Calculated properties

r2SCAN ΔSCF on r2SCAN+rVV10 geometries predicts that a Cl atom (in Cl3Ti; bonded to Ti, and to Ti of the surface) of the adsorbed product of the step O-H* + TiCl4 → O-TiCl3* + HCl on hydroxylated anatase TiO₂(001) surface (4.7 terminal OH/nm²) (surface coverage 0.78 nm⁻²) (remark: its lab check passed, but had no case like this; the real surface's full reconstruction is left out; the product may have lower forms) has a Cl 2p3/2 BE (vs. E_vac of the adsorbate-free surface, one-point calibration to experiment) of 204.19 eV.
HSE06 ΔSCF on r2SCAN+rVV10 geometries predicts that a Cl atom (in ClHSi; bonded to Si) of the adsorbed product of the step O-H* + O-SiHCl2* → (O)2SiHCl* + HCl (earlier: SiHCl3 binds at O-H and loses Cl as HCl) on hydroxylated α-Al₂O₃(0001) slab carrying 15.3 bridging OH groups per square nanometer of surface (surface coverage 0.73 nm⁻²) (remark: its lab check passed, but had no case like this; the product may have lower forms) has a Cl 2p3/2 BE (vs. E_vac of the adsorbate-free surface, one-point calibration to experiment) of 203.50 eV.
r2SCAN ΔSCF on r2SCAN+rVV10 geometries predicts that a Cl atom (in Cl3Si; bonded to Si, and to Ti of the surface; one of 2 alike) of reacted SiCl4 (split into Cl3Si (on Si and Ti) and Cl (on Ti)) on bare (001) surface of C54-TiSi₂ (surface coverage 0.64 nm⁻²) (remark: its lab check passed, but had no case like this; the thin slab distorts; the surface is metastable, as it has a lower form; other products may be lower) has a Cl 2p3/2 binding energy (referenced to the Fermi level, calibrated to one measured line) of 200.20 eV.
RPBE ΔSCF on r2SCAN+rVV10 geometries predicts that a Cl atom (bonded to Si, and to Ru of the surface) of intact adsorbed Si(nPr)Cl3 on Ru(0001) slab with an ordered (2×2) overlayer of O adatoms in threefold hcp positions (¼ monolayer) (surface coverage 0.99 nm⁻²) (remark: its lab check passed, but had no case like this; at best metastable, as a reacted form is lower) has a Cl 2p3/2 binding energy (referenced to the Fermi level, calibrated to one measured line) of 199.96 eV.